Computed values

r2SCAN meta-GGA run on In9Ir4La11 (space group Cmmm, No. 65) finished: La 5d contribution to N(EF) in states per eV per La atom = 0.67, La 4f contribution to N(EF) in states per eV per La atom = 0.089, Ir 5d contribution to N(EF) in states per eV per Ir atom = 0.36, In 5s contribution to N(EF) in states per eV per In atom = 0.027, In 5p contribution to N(EF) in states per eV per In atom = 0.55
r2SCAN meta-GGA run on K2Mg[B6O7(OH)6]2·4H2O (space group P-1, No. 2) finished: unsigned quadrupole coupling constant (QCC) of Mg = 3.48 MHz, position of the highest-frequency peak in the magnesium NQR spectrum = 1.03 MHz